Calculated properties

gas-phase dissociative electron attachment e⁻ + Co(CO)2(NO)(PMe3) → Co(CO)2(PMe3)⁻ + NO by B2GP-PLYP-D3(BJ)//ωB97X-D3(BJ) (remark: not checked against measurements; the double hybrid and the other functionals disagree) => thermodynamic threshold (T = 0 K) -2.23 eV